Simulation summary

Calculations on AlCoFeTi (F4̄3m) with DFT (r2SCAN) yield a density of 6.59 g/cc, a decomposition energy ΔEd (compound minus competing phases) of -14 meV atom⁻¹ and a cohesive energy of the solid of 4.88 eV atom⁻¹.

Calculations on Mn₂B₃ (Cmcm) with DFT (r2SCAN) (remark: the magnetic order is undecided) yield a largest atom-resolved magnetic moment of 2.81 μB, a volume magnetization μ0M of 0.00 T, an abs((N_↑ − N_↓)/(N_↑ + N_↓)) at EF of 0.00 % and an energy by which FM order is favored over the best competing order of -5 meV per magnetic atom.

Calculations on NiPdTe (Pnma) with r²SCAN+rVV10 yield a calculated electronic band gap of 0.00 eV.

Calculations on GeMoO₄ (310) (I4₁md) with DFT (r2SCAN) yield a surface energy σ of 1.05 J/m².

With hybrid DFT (HSE06), we obtain for GaYN₂ (Pna2₁) a calculated electronic band gap of 3.61 eV.

With DFT (r2SCAN), we obtain for Sn₂Hf₆As (P6̄2m) a magnetic moment of 0.00 μ_B/atom.

With hybrid DFT (HSE06), we obtain for BeMgTe₂ (I4̄2d) a calculated Eg^dir of 2.86 eV, a calculated electronic band gap Eg with SOC included of 2.58 eV, a density of 4.35 g/cc and a decomposition energy ΔEd (compound minus competing phases) of 39 meV atom⁻¹.

Calculations on B2 NiGa (Pm-3m) with DFT (r2SCAN) yield a magnetic moment of 0.00 μ_B/atom.